| crystal | space group | case | theory | remark | formation energy [eV] |
|---|---|---|---|---|---|
| strontium zinc platinum oxide (Sr3ZnPtO6) | R-3c | neutral missing oxygen atom, O-rich regime | r2SCAN | - | 3.26 |
| Mn2FeAl3 | P4/mmm | neutral Al vacancy, site 2h at 0.5 0.5 0.17, Al-rich | r2SCAN | ends as Fe on Al's site beside a vacancy of Fe | 1.85 |
| triclinic CuWO4 | P-1 | neutral O vacancy, site 2i at 0.28 0.95 0.91, O-rich | r2SCAN | - | 3.08 |
| MgHf2O5 | Cmcm | neutral Hf vacancy, Hf-rich | r2SCAN | - | 15.79 |
| strontium actinium aluminum oxide (SrAcAl3O7) | Cmm2 | neutral missing aluminum atom, Wyckoff position 4e at (0, 0.14, 0.53), Al-rich limit | r2SCAN | - | 11.80 |
| zincblende AlP | F-43m | neutral missing phosphorus atom, P-rich regime | r2SCAN | - | 4.95 |
| calcium titanium oxide (Ca2TiO4) | Pnma | neutral missing oxygen atom, Wyckoff position 8d at (0.16, 0.54, 0.28), in the O-rich limit | r2SCAN | - | 6.53 |
| AlZnAsSe | R3m | neutral missing selenium atom, Se-rich regime | r2SCAN | - | 4.06 |
| melilite-type ZnSr2Ge2O7 | - | neutral missing germanium atom, Ge-rich regime | r2SCAN | - | 8.93 |
| titanium manganese nitride (Ti4Mn2N) | Fd-3m | neutral missing nitrogen atom, N-rich regime | r2SCAN | - | 4.12 |
| potassium holmium bismuth telluride (K4Ho3BiTe8) | R-3m | neutral missing holmium atom, Ho-rich regime | r2SCAN+rVV10 | - | 7.26 |
| KHoC2O6 | C2/c | neutral missing carbon atom, C-rich regime | r2SCAN | - | 6.74 |